- PtAsP (P213), light: sun, lifetime: 1, gap: HSE06, bands: semilocal: HSE06, with r2SCAN's spin-orbit correction computed band-gap energy (E_g) in the PV cell 1.10 eV